DFT results

According to r²SCAN+rVV10, the band of the Si-O stretch of O bonded to Hf and Si (mixed with the Si-O stretch of OH bonded to Si; the lower in wavenumber of 2 such; 4 modes per cell) at the reacting site after the step O-H* + (O)2Hf(C5H5)(NMe2)* → (O)3Hf(C5H5)* + HNMe2 (earlier: HfCp(NMe2)3 binds at O-H and loses NMe2 as HNMe2, then the grafted group loses NMe2 as HNMe2 to another O-H) on a-SiO<sub>2</sub> (4.1 OH/nm²) (cell covering 1.5 square nanometres) (remark: such values missed their lab check in r2SCAN+rVV10; one small patch, and a learned potential made the glass; the product may have lower forms) has a mean harmonic wavenumber weighted by IR intensity of 945 cm^-1 and a harmonic frequency with H replaced by D of 940 cm^-1. According to PBEsol at r²SCAN's lattice, C on O's site next to N on O's site in HfO2 [Pca21] (charge +3, at a 3-fold site of O, C1 symmetry, local vibrational mode: the 2nd highest of 2) (remark: its lab check passed, but had no case like this; the structure may be metastable in r2SCAN) has a harmonic wavenumber ν̃ of 845 cm^-1.